Calculated properties

VB3 (R-3m, No. 166) was studied in HSE06, where its bulk modulus equals 255 GPa.
Within r2SCAN, CrB-type strontium monosilicide is found to have a bulk modulus of 47 GPa.
Within PBEsol, RhIrSr2N2 (Pmmm, No. 47) is found to have a bulk modulus of 114 GPa.
InCuPt2 (I4/mmm, No. 139) was studied in PET-OMAD-S (machine-learned potential), where its bulk modulus equals 185 GPa.
Within PBEsol, Sn2Ir2Mg (P-3m1, No. 164) is found to have a bulk modulus of 139 GPa.
ZnCu2Sr (R-3m, No. 166) was studied in SevenNet-l3i5 (machine-learned potential), where its bulk modulus equals 45 GPa.
AlAgNiZr (P-3m1, No. 164) was studied in PET-OMat-S (machine-learned potential), where its bulk modulus equals 122 GPa.
Ti3Te4 (R-3m, No. 166) was studied in rVV10, where its bulk modulus equals 35 GPa.
Within PET-OMat-S (machine-learned potential), PbAuSb (F-43m, No. 216) is found to have a bulk modulus of 56 GPa.
PbNb2O6 (C2/m) was studied in PBEsol, where its bulk modulus equals 96 GPa.
Within PBEsol, Mg4Pt3AuAlGa (P1) is found to have a bulk modulus of 105 GPa.
PbTlTeCl (R3m, No. 160) was studied in PBEsol, where its bulk modulus equals 29 GPa.
Within HSEsol, AlPt2Ti3 (P4/mmm, No. 123) is found to have a bulk modulus of 186 GPa.
MgRhPdZn (F-43m) was studied in HSE06, where its bulk modulus equals 139 GPa.
HgCs2Se (Fm-3m, No. 225) was studied in PET-MAD-S 1.6 (machine-learned potential), where its bulk modulus equals 15 GPa.
TaNb5C3 (Cm) was studied in PBEsol, where its bulk modulus equals 261 GPa.
Within PET-OMat-S (machine-learned potential), CrTiZr2Hf4N4 (Imm2, No. 44) is found to have a bulk modulus of 186 GPa.
Within PET-MAD-S 1.6+D3(BJ) (machine-learned potential), LiCd2InTe4 (I-42m) is found to have a bulk modulus of 33 GPa.
AlY2N3 (P-3m1, No. 164) was studied in PBEsol, where its bulk modulus equals 186 GPa.
Within PBEsol, TlLa2O4F (C2/m, No. 12) is found to have a bulk modulus of 120 GPa.
Within r2SCAN, In2Ag (Fm-3m, No. 225) is found to have a bulk modulus of 54 GPa.
RhMo (P4/mmm, No. 123) was studied in PBEsol, where its bulk modulus equals 298 GPa.
Within PBEsol, PtAu (Pmmn, No. 59) is found to have a bulk modulus of 226 GPa.
Within PBEsol, InGa4As4Bi (Imm2) is found to have a bulk modulus of 59 GPa.